Calculated properties

| Formula | System | Functional | ΔE vs. the undeformed cell [meV/atom] | Average in-plane stress (σ_xx + σ_yy)/2 (tensile > 0) [GPa] |
|---|---|---|---|---|
| tetragonal germanium dioxide | (001) plane strained biaxially by +1.5%, remaining dimensions unchanged | rigid-ion Morse (force field) | 7.653 | 8.272 |